First-principles data

Co2Be6B (P-62m) was studied in r2SCAN meta-GGA, where its theoretical density equals 4.10 g/cc, its energy above the lowest-energy combination of other phases equals 246 meV per atom, its cohesive energy equals 4.25 eV per atom and its density of states at the Fermi energy equals 0.30 per eV per atom.